compound, space group, case, method, remark, result
gas-phase ligand-exchange TS for WF6 + BCl3 → WClF5 + BCl2F, -, step 1 of 2 along the singlet reaction coordinate, ωB97X-D3(BJ), -, scissile W–F bond distance 1.95 Å; W–F Mayer BO (bond cleaved in the reaction) 0.72; scissile B–Cl bond distance 1.82 Å; B–Cl Mayer BO (bond cleaved in the reaction) 1.04; r(W–Cl) for the bond made in the reaction 2.89 Å; Mayer bond index of the W-Cl bond that the reaction creates 0.31
AuMe3(PMe3) adsorbed on bare Cu(111), -, "non-dissociative adsorption, θ = 0.67 nm⁻²", r2SCAN+rVV10, -, net charge of the adsorbed species by Bader partitioning -0.05 e; work function change upon adsorption -1.12 eV
"Br⁻ formation from gaseous MnBr(CO) by electron-induced ion-pair dissociation, leaving Mn(CO)⁺", -, -, B2GP-PLYP-D3(BJ)//ωB97X-D3(BJ), not checked against measurements; spin-contaminated, thermochemical threshold E_th(0 K) 6.74 eV
amorphous InGaZnO4 with a low mass density of 5.24 g cm⁻³, -, "O atom (bonded to 1 In, 2 Ga and 1 Zn; 3.80 Å from the defect) at an O vacancy (charge +2; the missing O was bonded to 1 Ga and 2 Zn; nearest metals Zn at 1.9 Å, Zn at 2.0 Å, Ga at 2.2 Å, Zn at 3.3 Å and Ga at 3.5 Å)", r²SCAN, "not checked against measurements; a learned potential made the glass; without the cell's charged background, about 0.2 eV higher per unit of positive charge; with the core hole its sign may differ", "ΔE_B(O 1s, initial state) with respect to the pristine-film O average -0.22 eV; initial-state ΔBE(O 1s) vs. the same atom without the defect -0.07 eV"
amorphous In-Ga-O with In:Ga = 1:2, -, "O atom (bonded to 1 In and 2 Ga at 1.87 to 2.21 Å), quenched structure 2, no defects", r2SCAN with semicore states, such values missed their lab check; a learned potential made the glass, ¹⁷O NMR quadrupolar coupling parameter C_Q 4.23 MHz
(CH3)3CNH2 adsorbed on Si-terminated Mo3Si(110), -, -, rev-vdW-DF2, -, vibrational zero-point energy change accompanying adsorption 0.07 eV; net charge of the adsorbed species by Bader analysis 0.05 e; work function shift on adsorption at 1 adsorbate per 1.35 nm² -0.77 eV; top harmonic vibrational frequency of the adsorbed species 3372 1/cm
wurtzite gallium(III) nitride, -, "gallium vacancy defect, charge -1, spin 1, about Cs symmetry, nucleus: Ga with 4 N at 1.92 to 1.95 Å, 1.93 Å from the atom with the most spin, mean of 2 alike", HSE06, the isotropic part lacks core polarization, A_iso(⁶⁹Ga) -48.8 MHz; Ga-69 dipolar hyperfine constant A_dip (A∥ = A_iso + 2A_dip) 1.68 MHz
gaseous Zr(CH3)2Cp2, -, 10 Pa in a N2 background of 100 Pa, unimolecular rate theory on r2SCAN-D4//PBE0-D3(BJ), the same calculation in ωB97M-V missed its lab check on main-group rates; faster routes may be missing, log10(total rate constant/s⁻¹) for single-step unimolecular thermal decomposition at 100 °C -8.9; log10(total rate constant/s⁻¹) for single-step unimolecular thermal decomposition at 200 °C -4.4; log10(total rate constant/s⁻¹) for single-step unimolecular thermal decomposition at 300 °C -1.5; log10(total rate constant/s⁻¹) for single-step unimolecular thermal decomposition at 400 °C 0.7; temperature where the summed rate of all one-step unimolecular decomposition channels equals 0.01 s⁻¹ 280 °C
W in place of one Ti atom 4.6 Å below the Si/Ti-terminated C54-TiSi2(131) surface, -, axes a < b < c, rev-vdW-DF2, this method missed its lab check on pure metals, substitution energy of W for Ti relative to bulk W and bulk Ti 0.63 eV
clean NiSi(010) slab (Miller indices referred to the Pnma cell with b shortest), -, "surface Ni atom (bonded to 4 Si, and to Cl of the adsorbate; 0.2 Å above the adsorbate-free surface's top heavy atom) beside reacted SiH2Cl2 (split into ClH2Si (on Ni and Si) and Cl (on Si)), at a coverage of 0.89/nm²", r2SCAN on r2SCAN+rVV10 geometries, "the thin slab distorts; the surface is metastable, as it has a lower form; other products may be lower", "ground-state q_Bader(Ni) -0.37 e; net Bader charge of the core-ionized nickel atom, core-hole charge included 0.01 e"
process TiHCl(g) + e⁻ → TiH(g) + Cl⁺(g) + 2e⁻, -, -, ωB97M-V//ωB97X-D3(BJ), not checked against measurements, thermochemical threshold E_th(0 K) 17.89 eV
gaseous MoCl4(OtBu), -, name: (tert-butoxo)tetrachloromolybdenum, B2GP-PLYP-D3(BJ)//ωB97X-D3(BJ), not checked against measurements, IP_vert 8.25 eV; adiabatic IP (cation undergoes rearrangement) 7.67 eV; vertical EA 2.20 eV; EA_ad 3.21 eV; VDE of the anion 3.54 eV
monoclinic hafnium dioxide, P21/c, "arsenic replacing hafnium, total spin moment of 1 μB in the -2 charge state and 0 μB in the -3 charge state", HISS, one charge is never the lowest (negative U); the same atoms are lower as another defect; such values missed their lab check, vertical optical transition energy for electron ionization at q = -3 2.06 eV
amorphous Al2O3 surface at a coverage of 7.2 OH per nm², -, "Sn atom (bonded to 4 Cl, and to O of the surface) of intact adsorbed SnCl4, at a coverage of 0.90/nm²", r2SCAN ΔSCF on r2SCAN+rVV10 geometries, "not checked against measurements; one small patch, and a learned potential made the glass; the surface is metastable, as it has a lower form", Sn 3d5/2 CLS relative to Sn coordinated to 4 Cl in an isolated SnCl4 molecule -2.37 eV; initial-state part of BE(Sn 3d5/2) − BE(3d5/2 of Sn bonded to 4 Cl in SnCl4 gas) -1.37 eV; final-state component ΔE_final of the Sn 3d5/2 shift from Sn bonded to 4 Cl in SnCl4 gas -1.00 eV
HfZrO4, Pc, "Ga on Hf's site, net spin 0 μB at charge -1 and 1 μB at charge -2", r²SCAN, "one charge is never the lowest (negative U); one charge would lose its carrier to a band; from an extrapolated curve; such barriers missed their lab check, and real ones can be far lower", "ΔE_b for electron capture, q = -1 (classical, from potential energy curves along the configuration coordinate) 0.36 eV; Marcus activation energy for electron capture by the defect in charge state -1 0.35 eV"
gaseous CS2, -, name: carbon disulfide, PBE0-D3(BJ)//ωB97X-D3(BJ), not checked against measurements, EA_ad 0.51 eV; VDE of the anion 1.37 eV
Ti(C2H4)F3* → TiF3* + C2H4* on Al-terminated Al3Ti(110), -, -, harmonic transition-state theory on r2SCAN+rVV10//rev-vdW-DF2, the same calculation in rev-vdW-DF2 missed its lab check on barriers, "log10(k_1/s⁻¹), forward step, T = 200 °C 3.1; log10(k_1/s⁻¹), forward step, T = 300 °C 4.8; log10(k_1/s⁻¹), forward step, T = 400 °C 6.1"
splitting of adsorbed cyclo[CH(SiI)CHCHCHCH] into surface-bound cyclopentadienyl and SiI on the silicon-terminated (210) face of TiSi (lattice constants b < c < a), -, -, harmonic transition-state theory on RPBE//rev-vdW-DF2, the saddle has no imaginary mode on a rigid slab; the saddle is mainly another motion than the bond's breaking, "log10(k_1/s⁻¹), forward step, T = 200 °C 5.7; log10(k_1/s⁻¹), forward step, T = 300 °C 6.8; log10(k_1/s⁻¹), forward step, T = 400 °C 7.5; log₁₀(k_−1/s⁻¹), reverse step, per site with θ = 1 for each reacting adsorbate, T = 300 °C 5.4"
AlCl3/β-Si3N4(10-10) with 4.5 NH2 and 4.5 NH per nm², -, "non-dissociative adsorption, θ = 0.76 nm⁻²", CCSD(T)-corrected RPA+rSE//r2SCAN+rVV10, "not checked against measurements; counts from the monomer, though the vapour can be largely dimers", "adsorption energy, negative when adsorption is favourable -2.57 eV"
Ti2AlC, P63/mmc, "neutral Ti vacancy, reconstructed, with one Al atom moved from its own site to a site of Ti, removed Ti referred to the pure element", PBEsol on rescaled r2SCAN geometries, not checked against measurements, formation energy 4.50 eV
amorphous In-Ga-Zn oxide (In:Ga:Zn = 1:1:2), -, "O atom (bonded to 2 In, 1 Ga and 1 Zn; to 2 In and 1 Ga without the defect; 3.46 Å from the defect) at an O vacancy (charge 0; the missing O was bonded to 1 In and 3 Zn; nearest metals In at 1.6 Å, Zn at 1.8 Å, Zn at 2.3 Å, Zn at 2.4 Å and Ga at 3.6 Å)", r²SCAN, such values missed their lab check; a learned potential made the glass, ¹⁷O NMR quadrupolar coupling parameter C_Q 4.16 MHz; electric field gradient asymmetry parameter 0.64
BN, F-43m, "Sn on B's site, charge +1, no free-carrier scattering, 1e20 defects/cm³", PBEsol (partly with r2SCAN force constants) + T-matrix and Boltzmann transport, "the same calculation in r2SCAN missed its lab check on dopants that give free carriers; from a small supercell, whose images affect the defect strongly", mean rate of pure mass-difference scattering of phonons by defects at 3 THz 2.8 ns⁻¹; mean rate of pure mass-difference scattering of phonons by defects at 4 THz 14 ns⁻¹; mean rate of pure mass-difference scattering of phonons by defects at 6 THz 620 ns⁻¹; mean rate of pure mass-difference scattering of phonons by defects at 8 THz 250 ns⁻¹; mean rate of pure mass-difference scattering of phonons by defects at 12 THz 65 ns⁻¹; mean rate of pure mass-difference scattering of phonons by defects at 16 THz 61 ns⁻¹
amorphous HfF4, -, "reaction Hf* + CO(g) → Hf(CO)* at a top Hf atom (originally bonded to 6 F), 1.39 nm² cell", r2SCAN+rVV10, not checked against measurements; one site of one small amorphous model, ΔE_uptake of the ligand -0.57 eV
"Ru(0001)-p(2×2)-O (θ = 1/4, hcp sites)", -, "C atom (in C2H5Zn; bonded to 2 H, C and Zn) of the adsorbed product of the step ZnEt2 → ZnEt* + Et*, at a coverage of 0.99/nm²", r2SCAN+rVV10, the product may have lower forms, interatomic distance between bonded C and H atoms 1.09 Å; d(C–C) 1.53 Å; interatomic distance between bonded C and Zn atoms 1.95 Å; height above the topmost non-hydrogen atom of the adsorbate-free surface 2.9 Å